DFT results

## beta-Si$_{3}$N$_{4}$ (P6$_{3}$/m), Al–Si complex (Al$_{\mathrm{Si}}$–Si$_{\mathrm{N}}$), charge +1, spin 1/2, on the N site with 3 Si at a mean 1.73 Å, about C1 symmetry, nucleus: Si with 3 N at 1.71 to 1.73 Å and 1 Si at 2.21 Å, 2.21 Å from the atom with the most spin
HSE06 results
remark: this charge is never the stable one; the isotropic part lacks core polarization
Si-29 contact hyperfine constant: -23.7 MHz
²⁹Si dipolar hyperfine coupling T (A∥ = a$_{iso}$ + 2T): -4.56 MHz

## 4H-SiC, Cl–N complex (Cl$_{\mathrm{C}}$–N$_{\mathrm{C}}$), 4H polytype, charge +1, spin 1/2, on the hexagonal site of C and the hexagonal site of C, about C1 symmetry, nucleus: Si with 3 C at 1.83 Å, 1 Cl at 2.43 Å and 2 Si at 2.64 Å, with the most spin
DD-PBE0 on HSE06 geometries results
remark: the isotropic part lacks core polarization
Si-29 contact hyperfine constant: -82.9 MHz
²⁹Si dipolar hyperfine coupling T (A∥ = a$_{iso}$ + 2T): -42.4 MHz